{"formula": "ordered Mg0.5Zn0.5Te", "sg": "P-4m2, tetragonal", "xc": "HSE06 hybrid DFT", "theoretical bandgap [eV]": 2.55}